Calculated properties

Bi2O3 (P-421c) was studied in r²SCAN+rVV10, where its lowest optical vibration at Γ equals 29 cm⁻¹, its highest vibration at Γ, with the longitudinal shift equals 649 cm⁻¹ and its mean frequency of the polar vibrations equals 86 cm⁻¹.